transition-state theory on r²SCAN+rVV10 run on clean TiN(100), tetrakis(dimethylamido)zirconium adsorbed on a full inhibitor layer of aniline (bound by aniline → C6H6N* + ½ H2; 4.5 per nm²), less one molecule per cell,, cell footprint 1.78 nm², gas pressure set to 10 Pa (remark: not checked against measurements; with estimated vibrations) finished: log10 of the equilibrium fractional coverage by the intact molecule at 250 °C, ignoring reactions = -8.5
PBEsol ΔSCF on r²SCAN+rVV10 geometries run on bare (010) surface of NiSi (space group Pnma, b < a and b < c), S atom (bonded to H and C, and to Ni of the surface) of intact adsorbed EtSH, coverage 0.89 × 10¹⁴ cm⁻² (remark: not checked against measurements; the thin slab distorts; the surface is metastable, as it has a lower form; at best metastable, as a reacted form is lower) finished: core-level S 2p3/2 binding-energy shift (relative to S bonded to H and C in gaseous EtSH, after adding the adsorbate-free surface's work function) = -0.78 eV